At the PET-OMAD-S (machine-learned potential) level, Ga4BP4Sb in #160 (at 12 GPa) (remark: without LO-TO splitting) shows a top zone-centre optical mode of 600 cm⁻¹.

At the HSE06 level, RuCu3 in Cmmm (remark: without LO-TO splitting) shows a top zone-centre optical mode of 258 cm⁻¹.

At the PET-OMat-S (machine-learned potential) level, VWIrPt in #47 (remark: without LO-TO splitting) shows a top zone-centre optical mode of 230 cm⁻¹.

At the PBEsol level, ZrCoPtZn in #216 (remark: without LO-TO splitting) shows a top zone-centre optical mode of 212 cm⁻¹.